Compound; Symmetry; System; Theory; Remark; Result
reaction Ru(EtCp)(dmpd)* → Ru(cyclo[C(CHCH3)CHCHCHCH])(dmpd)* + H* on Ru(0001) precovered with 0.6 (EtCp) per nm²; -; 1.59 nm² cell, dmpd: 2,4-dimethylpentadienyl; harmonic transition-state theory on rev-vdW-DF2; "this method missed its lab check on clean surfaces' barriers; any barrier to entering the layer is left out; may be too fast, as any rise to the separated fragments isn't counted"; decadic logarithm of the reactive sticking coefficient at 300 °C in the absence of blocking by the layer 0.0
N on O's site in amorphous Ga2O3; -; at an O site originally bonded to Ga at 1.82 Å, Ga at 1.91 Å, Ga at 1.95 Å, Fermi level at the conduction band minimum, against ½N2 and ½O2; DD-PBE0; "a learned potential made the glass; not checked against measurements, and a related check on crystals missed; a single hole may be bound too weakly; one site in one model"; energy required to form the defect in charge state 0 4.97 eV
asymmetrical [110] tilt boundary (0 0 1)∥(-7 7 2) (78.6° misorientation) in RuAl with the CsCl structure; -; -; LAK + Landauer transport; "the same calculation in r2SCAN missed its lab check on pure metals' clean boundaries; a form of nearly equal energy has another resistance"; "areal resistance 1.59 fΩ m²; electron reflection coefficient R (mean), (0 0 1) side incidence 66.3 %; electron reflection coefficient R (mean), (-7 7 2) side incidence 68.8 %; specific Landauer conductance (per unit area) 0.4248 ×10¹⁵ S/m²"
amorphous HfO₂ surface bearing 6.7 OH groups per nm²; -; "bis(ethylcyclopentadienyl)ruthenium adsorbed on a full inhibitor layer of 3-hexyne (bound by hexyne + H* → C6H11*; 2.5 per nm²), less one molecule per cell,, simulation cell cross-section 1.19 nm²"; rev-vdW-DF2//r²SCAN+rVV10; "not checked against measurements; crowded by its periodic images; one patch of a glass that a learned potential made"; non-dissociative adsorption energy (negative if bound) -0.86 eV
ZnGaInO₄; P2/m; Hf–Hf defect pair (Hf_In–Hf_In), row-ordered Ga/Zn, charge state +2, at the In site coordinated by 6 O (2.17–2.23 Å); r²SCAN; -; "O Bader charge (mean of 2 atoms, 1.3 Å from defect centre) -1.32 e; O Bader charge (mean of 2 atoms, 2.6 Å from defect centre) -1.33 e; O Bader charge (mean of 2 atoms, 2.8 Å from defect centre) -1.31 e; Zn Bader charge (mean of 2 atoms, 3.1 Å from defect centre) 1.34 e; O Bader charge (mean of 2 atoms, 3.1 Å from defect centre) -1.31 e; O Bader charge (mean of 2 atoms, 3.4 Å from defect centre) -1.31 e"
glassy SiO_x at x = 1.5 (Si₄₄O₆₆ structural model); -; reaction Si-O + HF → Si-F + H-O of one molecule with one Si-O bond, one typical site, bond length 1.63 Å, attacked Si bound to 3 O and 1 Si, leaving O bound to 2 Si with a bond angle of 137°; PBE0-D3(BJ) on r²SCAN+rVV10 geometries; the glass is a bond-switching model; "computed HOMO–LUMO gap at Γ of the initial molecule-free cell 4.65 eV; computed E_g(Γ) of the cell in the reactant complex 4.77 eV; computed E_LUMO − E_HOMO at Γ for the TS cell 4.53 eV; computed HOMO–LUMO gap of the product cell at Γ 4.58 eV"
gaseous AlMe(OMe)2; -; name: dimethoxo(methyl)aluminium; binary-encounter-Bethe (BEB) theory on Hartree-Fock orbitals with an ωB97M-V threshold; not checked against measurements; "maximum total electron-impact ionization cross section 14.4 Å²; electron kinetic energy at the ionisation cross-section peak (E_peak) 79 eV"
bare Cu(111); -; "reaction C5H4N* + H2 → pyridine + H* at a full inhibitor layer of pyridine (bound by pyridine → C5H4N* + ½ H2; 4.7 per nm²), 1.48 nm² cell, gas at 10 Pa"; transition-state theory on optB88-vdW//r²SCAN+rVV10; r2SCAN+rVV10 missed its lab check on layers' densities and losses; "log10 of the reverse rate constant in s⁻¹ at 250 °C -0.4; Arrhenius activation energy of the gaseous product's desorption step, 250 °C 0.60 eV; log10(k_des/s⁻¹) of the gaseous product at 250 °C 11.5; log10 of the reactive sticking coefficient at 250 °C -10.8"
TiN (100), bare; -; "reaction [C4H9S]* + HfCl4 → Cl* + [C4H9S]HfCl3 at a full inhibitor layer of butanethiol (bound by BuSH → C4H9S* + ½ H2; 5.6 per nm²), simulation cell cross-section 1.78 nm²"; optB88-vdW//r²SCAN+rVV10; "not checked against measurements; from a constrained structure, not a true saddle; the reference layer relaxed to a lower form; the top may be a constrained point on the way into the layer"; apparent activation energy relative to the separated reactants 2.33 eV
reaction Ni(CH2CHCH2)(Cp)* → Ni(cyclo[CCHCHCHCH])(CH2CHCH2)* + H* on Ni-terminated δ-Ni2Si(100) (axes b < a < c); -; -; rev-vdW-DF2; "this method missed its lab check; close to its periodic image, so may depend on the cell's size; the barrier may be too low, as DFT didn't follow the whole path"; "forward barrier E_a,fwd, referenced to the adsorbed reactant 1.43 eV; E_TS relative to the gas-phase reactant -1.83 eV"
the gas-phase reaction Ti(NHEt)(NMe2)3 → Ti(NMe2)3 + NHEt; -; -; ωB97M(2)//PBE0-D3(BJ); not checked against measurements; bond dissociation enthalpy at 298 K 361.9 kJ/mol
beta-Si₃N₄; -; S-on-N substitution, N site surrounded by 3 Si atoms averaging 1.73 Å away, m_tot(q = +1) = 0 μB, m_tot(q = 0) = 1 μB; HSE06; "one charge is never the lowest (negative U); one vibration describes it poorly; such barriers missed their lab check, and real ones can be far lower"; classical hole capture barrier at charge 0 from the configuration coordinate diagram 0.63 eV
free-standing (011) slab of polar orthorhombic (Pca21) ZrO₂ with 8 cation layers; -; c as the polar axis, uptake of 3 HCl per surface in a 38 Å² cell; LDA on r²SCAN+rVV10 geometries; "not checked against measurements; includes the effect of the field from its faces' net charge; it may have no barrier to the lower form; only metastable"; "surface excess energy per unit area relative to the parent crystal and gaseous HCl at 0 K, averaged over both sides -0.275 J m⁻²; energy with respect to the bulk monoclinic (P21/c) phase and isolated HCl at 0 K -41.2 meV per cation"
gas-phase dissociation HfCpBr3⁻ → HfBr3 + Cp⁻; -; -; ωB97M-V//ωB97X-D3(BJ); not checked against measurements; E_diss at 0 K 3.79 eV
free-standing (010) slab of polar orthorhombic (Pca21) Hf₀.₅Zr₀.₅O₂ with 6 cation layers; -; [001] polar axis, Hf and Zr on alternating atomic planes, HCl adsorbed on both surfaces at 1 per 27 Å² each; HSE06 on r²SCAN+rVV10 geometries; "this method missed its lab check; sensitive to the arrangement of H; the k-mesh can miss a band edge"; average bulk-referenced IP of the two surfaces 9.04 eV
gas-phase reaction TiBr4 + SiH4 → TiHBr3 + SiH3Br; -; -; ωB97M-V//PBE0-D3(BJ); not checked against measurements; "ΔH^‡ at 298 K for one step, referenced to isolated reactants 123.2 kJ/mol; ΔG‡ (298 K, 1 bar), one step, relative to separated reactants 160 kJ/mol; ΔG‡ (500 K, 1 bar), one step, relative to separated reactants 186 kJ/mol; ΔG‡ (700 K, 1 bar), one step, relative to separated reactants 213 kJ/mol"